[DFT-LDA] CrAs (Pnma), (100) surface, 5.6 Å film (remark: doubtful: the cells may differ in a second way, such as a distortion that only some of them made, so their differences needn't come from the stated change): total magnetic moment per atom = 1.3 μ_B/atom
[WC] SnZnNiFe (No. 99): total magnetic moment per atom = 0.6 μ_B/atom
[r2SCAN meta-GGA] NbVSe4(001) surface (No. 14), 11.5 Å slab: total magnetic moment per atom = 0.3 μ_B/atom
[DFT (PBEsol)] BaMn2P2, (101) film, about 11 Å thick, with Sb for the outermost P: total magnetic moment per atom = 0.7 μ_B/atom
[r2SCAN meta-GGA] CuNi, (11-20)-oriented slab, ~7 Å slab cut parallel to {110} of the cubic parent structure, with Ru occupying the outermost Cu sites: total magnetic moment per atom = 0.7 μ_B/atom
[r2SCAN meta-GGA] ZnTi2, (001)-oriented slab, about 11 Å thick, with hafnium in place of the outermost titanium: total magnetic moment per atom = 0.1 μ_B/atom
[DFT (PBE)] Al2CoRh(110) surface (No. 123), 6.2 Å slab: total magnetic moment per atom = 0.1 μ_B/atom
[DFT (PBE)] CoCl2, free-standing 2D crystal: total magnetic moment per atom = 1.0 μ_B/atom
[revPBE] Co2CaP2(100) surface (No. 139), 7.7 Å slab: total magnetic moment per atom = 0.0 μ_B/atom
[DFT-LDA] orthorhombic MnP (Pnma): total magnetic moment per atom = 0.6 μ_B/atom [lab value: saturation moment per atom = 0.6 μB]
[DFT (PBE)] B20 MnSi(001) surface (No. 198), 4.5 Å slab: total magnetic moment per atom = 1.1 μ_B/atom
[r²SCAN+rVV10] Ca2TiRuO6 (P4/mmm): total magnetic moment per atom = 0.1 μ_B/atom
[DFT (PBEsol)] MoFeSi2(001) surface (No. 4), 14.0 Å slab: total magnetic moment per atom = 0.3 μ_B/atom
[BLYP] CoFe4(110) surface (No. 87), 9.0 Å slab: total magnetic moment per atom = 2.5 μ_B/atom
[DFT (PBEsol)] NiFeC2O6 (No. 148): total magnetic moment per atom = 0.6 μ_B/atom
[PBE+U] MnCdCl4 (No. 10), free-standing 2D crystal, thickness 1 layer: total magnetic moment per atom = 0.8 μ_B/atom
[DFT (PBE)] PtMo, (100)-oriented slab, approximately 9 Å in thickness, {0001}-oriented in the parent hexagonal frame, nickel in place of the outermost molybdenum: total magnetic moment per atom = 0.0 μ_B/atom
[DFT (PBEsol)] Fe2CsAs2(101) surface (No. 139), 7.2 Å slab: total magnetic moment per atom = 0.6 μ_B/atom
[DFT (PBE)] CoRh(10-10) surface (No. 166), 5.3 Å slab: total magnetic moment per atom = 1.4 μ_B/atom
[DFT (PBE)] Co3Pd (No. 187): total magnetic moment per atom = 1.3 μ_B/atom
[DFT-LDA] 2H-VS2: total magnetic moment per atom = 0.1 μ_B/atom
[r2SCAN meta-GGA] Fe3C, (100)-oriented slab, thickness t ≈ 8 Å: total magnetic moment per atom = 1.9 μ_B/atom
[DFT (PBEsol)] VHfO4 (No. 4): total magnetic moment per atom = 0.2 μ_B/atom
[SCAN] Ag2ReCl6 (No. 148): total magnetic moment per atom = 0.3 μ_B/atom
[rVV10] VGeSn(010) surface (No. 43), 11.2 Å slab: total magnetic moment per atom = 0.2 μ_B/atom
[DFT (PBE)] AgNi2Pt6Fe3 (No. 12): total magnetic moment per atom = 1.1 μ_B/atom
[revPBE] MoCoSi4 (No. 65): total magnetic moment per atom = 0.1 μ_B/atom
[HSE06 hybrid DFT] TiCrCl6, sheet: total magnetic moment per atom = 0.5 μ_B/atom
[DFT (PBE)] SnMn3 (No. 194): total magnetic moment per atom = 1.2 μ_B/atom
[DFT (PBEsol)] VO2, (100)-oriented slab, about 11 Å thick, with selenium in place of the outermost oxygen: total magnetic moment per atom = 0.3 μ_B/atom
[DFT (PBE)] Mn2BaAs2(101) surface (No. 139), 7.5 Å slab (remark: not the ground state): total magnetic moment per atom = 1.1 μ_B/atom
[DFT (PBE)] TiWO4(100) surface (No. 44), 4.0 Å slab: total magnetic moment per atom = 0.3 μ_B/atom